Calculated properties

According to r²SCAN+U, Ca2Cr2O7 (C2/m, #12) has a theoretical energy band gap of 0.5 eV.
At the HSE06 level, ordered Rb0.5K1.5ZnSn (Pm, #6) shows a theoretical energy band gap of 0.7 eV.